Computed values

r2SCAN+U+rVV10 run on BaCaMn2Cl8 (P-3, No. 147) finished: electron density-of-states effective mass = 3.9 mₑ, CB effective density of states at room temperature = 1.9e+20 cm⁻³, gap to the next-higher conduction band in the same spin channel = 0.13 eV, effective hole mass = 19 mₑ, hole DOS effective mass = 16 mₑ, effective density of states for holes at room temperature = 1.6e+21 cm⁻³
r2SCAN shifted to the HSE06 gap run on Ca3Y2Si3O12 (Ia-3d, No. 230) finished: direct-transition absorption onset at α = 10 × 10⁴ cm⁻¹ = 7.90 eV, linear absorption coefficient (direct transitions, 589 nm) = 0.00 per μm, ideal PCE at 0.5 μm absorber thickness (direct transitions only) = 0.0 %
DFT (r2SCAN) run on Ti6PtAu (Pm-3) (remark: metallic, and in good metals electrons carry most of the heat) finished: Wiedemann–Franz estimate of κe at room temperature = 13 W/m·K, bulk/shear modulus ratio = 2.07, longitudinal acoustic velocity = 5.37 km/s, transverse sound velocity = 2.91 km/s, Debye velocity = 3.25 km/s, ΘD = 382 K, minimum lattice thermal conductivity κ_min = 0.97 W/m·K
r2SCAN+rVV10 run on RbCaPSe4 (P2_1/m, No. 11) finished: calculated energy band gap = 1.93 eV
DFT (r2SCAN) run on barysilite-type Pb3Si2O7 finished: avg. Bader vol. (Pb) = 25.5 Å^3, avg. Bader vol. (Si) = 2.8 Å^3, avg. Bader vol. (O) = 15.7 Å^3
r2SCAN+rVV10 run on Sr2GeSe2S2 (Ama2) finished: energy separation between the two highest valence bands = 0.00 eV
hybrid DFT (HSE06) run on Bi2MnF12 (P1, No. 1) finished: calculated Eg (direct) = 2.98 eV, calculated band gap with SOC = 2.92 eV
DFT (r2SCAN) run on La2PtAu (Pmc2_1, No. 26) finished: ΔHf = -1.08 eV atom⁻¹
DFT (r2SCAN) run on Ca2Rh5Si4 (Fmmm, No. 69) finished: unscreened Drude plasma frequency ħω_p = 4.28 eV, lowest bare plasma energy over all polarisations = 2.37 eV, lowest plasmon energy ħω_pl = 18.30 eV, Q_LSP (−ε′/ε″) at 633 nm = 0.15, solar absorptivity of the opaque material = 44 %, daylight transmittance of a 10 nm film = 37 %
DFT (r2SCAN) run on Mn (Im-3m) finished: interband ε2 at 0.5 eV = 9.1, interband ε2 at 0.75 eV = 4.6, interband ε2 at 1 eV = 2.8, interband ε2 at 1.25 eV = 4.3, interband ε2 at 1.5 eV = 5.1, interband ε2 at 2 eV = 8.0
DFT (r2SCAN) run on Pt3Zn4 (R-3m, No. 166) finished: reflectivity at 450 nm = 58 %, reflectivity at 550 nm = 58 %, reflectivity at 633 nm = 62 %, reflectivity at 650 nm = 62 %
DFT (r2SCAN) run on LaCe3Ac4N8 (R-3m, No. 166) finished: nitrogen 2p density of states at the Fermi energy per eV per nitrogen atom = 0.033
r2SCAN+rVV10 run on CrSeS (P6_3mc, No. 186) finished: effective hole mass parallel to the ab plane = 3.4 mₑ, c-axis hole effective mass = 0.95 mₑ
hybrid DFT (HSE06) run on LiBa2AlGe2 (Ibam, No. 72) finished: calculated energy band gap = 0.00 eV
r2SCAN+rVV10 shifted to the HSE06 gap run on CsAlP2Se3S4 (C2, No. 5) finished: refractive index extrapolated to infinite wavelength = 2.29, electronic part of the relative permittivity (εel) = 5.25, refractive index at 589 nm = 2.43, Δn(λ → ∞) = 0.210, birefringence at 589 nm = 0.292, Abbe number Vd = 11
DFT (r2SCAN) run on Pd3P (Pnma) finished: 44 component of the elastic stiffness tensor in Voigt notation = 26.4 GPa, 55 component of the elastic stiffness tensor in Voigt notation = 49.7 GPa, 66 component of the elastic stiffness tensor in Voigt notation = 56.9 GPa
DFT (r2SCAN) run on BaSrCu2Sn4 (Amm2, No. 38) finished: barium 5d density of states at the Fermi energy per eV per barium atom = 0.40, strontium 4d density of states at the Fermi energy per eV per strontium atom = 0.37, copper 3d density of states at the Fermi energy per eV per copper atom = 0.13, tin 5s density of states at the Fermi energy per eV per tin atom = 0.049, tin 5p density of states at the Fermi energy per eV per tin atom = 0.42
DFT (r2SCAN) run on ordered Ba0.5Sr0.5Cu2 (Immm, No. 71) finished: nearest-neighbour spacing d(Cu–Cu) = 2.48 angstrom, NN Sr–Cu separation = 3.28 angstrom, NN Ba–Cu separation = 3.29 angstrom
DFT (r2SCAN) run on MnPt12Sb3 (P4/mmm) finished: volume per atom = 16.3 A^3/atom
DFT (r2SCAN) run on HfZr3BN3 (Pm-3m) finished: ΔHf = -1.65 eV atom⁻¹
DFT (r2SCAN) run on Y2CSe (P6_3/mmc, No. 194) finished: 11 component of the elastic stiffness tensor in Voigt notation = 197 GPa, 12 component of the elastic stiffness tensor in Voigt notation = 58.7 GPa, 13 component of the elastic stiffness tensor in Voigt notation = 51.1 GPa, 33 component of the elastic stiffness tensor in Voigt notation = 217 GPa, 44 component of the elastic stiffness tensor in Voigt notation = 72.1 GPa
DFT (r2SCAN) run on Mg2SnN (P6_3/mmc, No. 194) finished: DOS at EF = 0.24 per eV per atom
r2SCAN+rVV10 run on CsRbOs2O8 (C2/m, No. 12) finished: local magnetic moment on Os = 0.31 μ_B
DFT (r2SCAN) run on ZrIn2 (Pnma, No. 62) finished: unscreened Drude plasma frequency ħω_p = 3.99 eV, lowest bare plasma energy over all polarisations = 3.58 eV, lowest plasmon energy ħω_pl = 13.27 eV, solar absorptivity of the opaque material = 46 %, daylight transmittance of a 10 nm film = 23 %, bandwidth of hyperbolic dispersion = 0.00 eV